Calculated properties

* amorphous phase of In-Ga-Zn-O with 4:1:1 cation stoichiometry, In atom (bonded to 5 O; 1.79 Å from the defect) at an O vacancy holding one H (charge -1; as H on metal; the missing O was bonded to 2 In and 1 Ga; nearest metals In at 1.7 Å, In at 1.8 Å, In at 2.1 Å, In at 3.0 Å and In at 3.6 Å): DFT-r2SCAN (remark: not checked against measurements; a learned potential made the glass; it may ionize in a larger cell; metals trap two of the electrons, and in HSE06 such forms are almost never as stable as charge +1; without the cell's charged background, about 0.2 eV higher per unit of positive charge; with the core hole its sign may differ) initial-state ΔBE(In 1s) vs. the In mean in the defect-free film 0.24 eV, change in the atom's initial-state In 1s binding energy on introducing the defect 0.39 eV
* amorphous In-Ga-Zn oxide (In:Ga:Zn = 3:1:2), In atom (bonded to 6 O; 2.45 Å from the defect) at interstitial H (charge -1; as a hydroxyl; nearest metals Zn at 2.2 Å, In at 2.5 Å, In at 2.7 Å, Ga at 3.3 Å and Ga at 3.3 Å): DFT-r2SCAN (remark: not checked against measurements; a learned potential made the glass; the structure isn't a minimum in HSE06; it may ionize in a larger cell; metals trap two of the electrons, and in HSE06 such forms are almost never as stable as charge +1; includes a lasting rearrangement of the glass; without the cell's charged background, about 0.2 eV higher per unit of positive charge; with the core hole its sign may differ) initial-state ΔBE(In 1s) vs. the In mean in the defect-free film 0.14 eV, change in the atom's initial-state In 1s binding energy on introducing the defect 0.43 eV
* amorphous In-Ga-Zn oxide (In:Ga:Zn = 2:2:1), In atom (with a share of the trapped electrons; neighbours O at 2.17, 2.18, 2.20 and 2.25 Å; nearest metal Ga at 2.64 Å; 2.79 Å from the defect) at interstitial H (charge -1; as a hydroxyl; nearest metals Ga at 2.7 Å, In at 2.7 Å, In at 2.8 Å, In at 2.9 Å and In at 3.1 Å): DFT-r2SCAN (remark: not checked against measurements; a learned potential made the glass; metals trap two of the electrons, and in HSE06 such forms are almost never as stable as charge +1; without the cell's charged background, about 0.2 eV higher per unit of positive charge; with the core hole its sign may differ) initial-state ΔBE(In 1s) vs. the In mean in the defect-free film -0.09 eV, change in the atom's initial-state In 1s binding energy on introducing the defect 0.57 eV
* InGaZnO4 (amorphous, low density, 4.75 g/cm³), In atom (bonded to 5 O; 2.98 Å from the defect) at interstitial H (charge +1; as a hydroxyl; nearest metals Zn at 2.5 Å, In at 2.6 Å, Zn at 2.6 Å, In at 2.8 Å and In at 3.0 Å): DFT-r2SCAN (remark: not checked against measurements; a learned potential made the glass; without the cell's charged background, about 0.2 eV higher per unit of positive charge; with the core hole its sign may differ) initial-state ΔBE(In 1s) vs. the In mean in the defect-free film 0.70 eV, change in the atom's initial-state In 1s binding energy on introducing the defect 0.18 eV